Computed values

Sb2SO6 (Ccce), on the lattice of Sb2SeO6 | SCAN | electron effective mass m* 0.87 m_0